Calculated properties

r²SCAN run on YScIrNi (space group F-43m), (110) surface, 11.6 Å film finished: work function = 3.52 eV
r2SCAN-L run on YNi₂Ga intermetallic (space group No. 166), (112̄0) surface, 12.3 Å slab (remark: doubtful: it includes the strain energy of another functional's geometry) finished: surface energy = 1.53 J/m²
LDA run on ZrCl2I2 (space group P2/c), neutral Cu interstitial, 30-atom cell finished: computed gap between filled and empty levels = 0.000 eV
HSE06 run on Cu₂AgAsSe₂S₂ (space group No. 42) (remark: doubtful: it includes the strain energy of another functional's geometry) finished: energy of mixing from AgCu2AsS4 and AgCu2AsSe4 in the I-42m structure = 5.452 meV/atom
HSE06 run on YZr₄Ru₅ intermetallic (space group No. 123), (1 0 1) surface, 9.6 Å slab (remark: doubtful: it includes the strain energy of another functional's geometry) finished: surface energy = 2.53 J/m²
v2-sregTM run on silver thallium oxide AgTlO₂ (space group No. 166), substitutional Au on the Ag site (Au_{Ag}), 6.25% Au doping (remark: doubtful) finished: density of states within about 0.4 eV of the Fermi level = 0.263 states/eV per atom
DSH run on PdGeS2Se (space group C2/m) finished: computed band gap = 2.41 eV
HSE06 run on tungsten molybdenum germanide WMoGe₄, slab model of the (110) surface, ~9 Å thick, outermost Mo replaced by Ti finished: computed band gap = 0.00 eV
r²SCAN run on Pt₂Ni intermetallic (space group No. 139), (1 0 0) surface, 6.8 Å slab finished: work function = 4.72 eV
PET-OMat-S (machine-learned potential) run on Ta₅VFeIr intermetallic (space group No. 25) finished: formation energy = -0.24 eV per atom
rev-vdW-DF2 run on W₃Se₃S₂Te (space group No. 8) finished: formation energy = -0.59 eV per atom
HSE06 run on radium silver tin sulfide RaAg₂SnS₄ (space group No. 23), neutral Sn monovacancy (V_{Sn}), 32 atoms/cell (remark: doubtful: the moment doesn't fit the electron count, so bands are partly filled on this k-mesh) finished: computed widest gap near the Fermi level = 1.034 eV, computed gap between filled and empty levels = 0.000 eV, net spin moment of the cell = 3.75 μB, largest spin moment on one atom = 0.502 μB
PBEsol run on MgY2GeO6 (space group R-3), (11-20) surface, 10.8 Å film finished: electron affinity = 2.92 eV
HSE06 run on nickel bismuth oxide NiBiO₄ (space group No. 109), (1 1 0) surface, 9.5 Å slab (remark: doubtful: it includes the strain energy of another functional's geometry) finished: surface energy = 0.76 J/m²
SevenNet-0 (machine-learned potential) run on Ag₅Al₂ intermetallic (space group No. 166), (101̄1) surface, 12.5 Å slab finished: surface energy = 0.77 J/m²
BLYP run on chalcopyrite InCuTe₂, substitutional Co on the Cu site (Co_{Cu}), on 1 of 8 sublattice sites (remark: doubtful: the moment doesn't fit the electron count, so bands are partly filled on this k-mesh) finished: net spin moment of the cell = 2.253 μB, largest spin moment on one atom = 1.752 μB
r²SCAN run on Bi₃Se₃O (space group No. 176), (0001) surface, 6.0 Å slab finished: mean distance to the nearest neighbour = 2.470 Å, distance between the film's outermost nuclei = 2.961 Å, shortest distance between two atoms = 2.214 Å
r²SCAN run on La5YAs6 (space group C2/m), (010) surface, 12.8 Å film finished: electron affinity = 3.24 eV
LDA run on Bi₂O₂BrI (space group No. 99), nanosheet, 1-layer-thick film (remark: doubtful) finished: electron affinity = 5.17 eV
HSE06 run on scandium palladium silicide Sc₆PdSi₂ (space group No. 157), substitutional As on the Si site (As_{Si}), on 1 of 6 sublattice sites (remark: doubtful: the cells may differ in a second way, such as a distortion that only some of them made, so their differences needn't come from the stated change) finished: density of states within about 0.4 eV of the Fermi level = 0.757 states/eV per atom
r²SCAN run on VIr₃In₂ intermetallic (space group No. 123), (1 0 1) surface, 8.4 Å slab finished: work function = 4.25 eV
PET-OMat-S (machine-learned potential) run on niobium selenide NbSe₄ (space group No. 124), (1 0 0) surface, 11.8 Å slab finished: surface energy = 0.10 J/m²
r²SCAN run on calcium magnesium rhodium germanide CaMgRh₂Ge₂ (space group No. 12), neutral Ca monovacancy (V_{Ca}), 24-atom host supercell, chemical potentials taken from the elemental phases finished: formation energy = 3.55 eV
PBEsol run on Y2Pd6In (space group P-3m1) finished: formation energy = -0.71 eV per atom
PBEsol run on orthorhombic FeS₂, (1 0 0) surface, 8.8 Å slab finished: surface energy = 2.15 J/m²
PBEsol run on W9Mo2Si16 (space group C2), middle pair (remark: doubtful) finished: interaction energy of the pair (negative for attraction) = -1.262 eV
PBEsol run on SnPb₂CaTeS₃ (space group No. 6) finished: volume = 26.7 Å³ per atom
OFR2 run on scandium rhodium platinum boride ScRh₂PtB (space group No. 10), substitutional Ag on the Pt site (Ag_{Pt}), on 1 of 6 sublattice sites (remark: doubtful: it includes the strain energy of another functional's geometry) finished: substitution energy = 1.98 eV
PBEsol run on lithium niobium oxide Li₂NbO₃ (space group No. 12), (0 1 0) surface, 13.2 Å slab finished: surface energy = 1.72 J/m²
r²SCAN run on Hf2CN4 (space group P-3m1), (10-11) surface, 8.5 Å film finished: ionization potential = 5.77 eV
r²SCAN run on barium iridium phosphide BaIrP (space group No. 198), substitutional Sb on the P site (Sb_{P}), on 1 of 16 sublattice sites finished: substitution energy = 1.02 eV
HSE06+D3(BJ) run on Sn₄S₇Te (space group No. 6), substitutional In on the Sn site (In_{Sn}) (site 2 of 4), 12.5% In doping (remark: doubtful: the average over energy may be far from the value at the Fermi level itself, and can even change the other way) finished: density of states within about 0.4 eV of the Fermi level = 0.215 states/eV per atom